Simulation summary

crystal, symmetry, case, theory, Pt–Sb nearest-neighbour bond length for charge 0 [Å]
Bi3SbTe6, R-3m, "interstitial Pt, an ordered alloy", r²SCAN+rVV10, 2.57